Computed values

With r2SCAN (VASP), we obtain for Li_i at the (0001) quadruple Shockley-type stacking fault (4,4) in SiC (carborundum) in P6<sub>3</sub>mc (4H polytype, Zhdanov numbers counted towards the Si face, charge +1) a Bader charge of Li at the lowest-energy site near the middle of the fault of 0.8 e and a d<sub>min</sub>(Li-C) at the lowest-energy site near mid-fault of 1.891 angstrom.
Calculations on an extra Li atom in amorphous TiB2 (relaxed from the largest voids, mean over sites) with r2SCAN meta-GGA (remark: a learned potential made the glass) yield a net atomic charge of Li at its resting site from Bader analysis of 0.84 e, a Bader atomic volume of Li in the relaxed resting position of 2.9 Å^3, a magnetic moment of Li at rest of 0 μB and a distance from Li to its nearest neighbor at rest of 2.12 angstrom.
With r2SCAN meta-GGA, we obtain for lithium hopping between interstitial positions in NbSi<sub>2</sub> (niobium disilicide) in P6<sub>2</sub>22 a Q<sub>Bader</sub>(Li), lowest-energy state of 0.75 e, a local magnetic moment on Li in the most stable configuration of 0 μB, a relaxation volume Ω<sub>rel</sub> of the lowest-energy state of 9.7 Å^3, a shortest Li-Si distance in the lowest-energy state of 2.09 angstrom and a shortest Li-Nb distance in the lowest-energy state of 2.63 angstrom.
With r2SCAN meta-GGA, we obtain for lithium incorporated on the tantalum sublattice in TaN (tantalum(III) nitride) in P-62m (the lowest of the inequivalent sites) a partial charge on lithium from Bader analysis of 0.89 e, a local magnetic moment on Li of 0 μB, a defect relaxation volume of -2.8 Å^3, a nearest Li–N separation of 2.20 angstrom and a nearest Li–Ta separation of 2.84 angstrom.
Calculations on lithium incorporated on the zirconium sublattice in monoclinic zirconium(IV) oxide in P2<sub>1</sub>/c (charge -1, atom: Li with 5 O at 1.96 to 2.32 Å, part of the defect) with r2SCAN meta-GGA yield a QTAIM atomic charge of Li in the ground state of 0.88 e.
With r2SCAN meta-GGA, we obtain for an extra Li atom in amorphous HfSiO4 (charge +1, mean over cells) (remark: a learned potential made the glass) a Li Bader charge, initial configuration of migration of 0.93 e, an initial-state total magnetic moment for migration of 0.0 μB, a nearest-neighbor distance of Li in the initial state of migration of 1.97 angstrom and a strain energy of the amorphous host at the initial state of the hop of 0.45 eV.
Calculations on Li on Mo's site in MoC in P-6m2 with r2SCAN meta-GGA yield a partial charge on lithium from Bader analysis of 0.85 e, a local magnetic moment on Li of 0 μB, a defect relaxation volume of -0.8 Å^3, a nearest Li–C separation of 2.30 angstrom and a nearest Li–Mo separation of 2.74 angstrom.